r²SCAN gives a (100) slab of aluminate sodalite Al6Ca4O12Te a specific surface energy of 1.66 J/m2.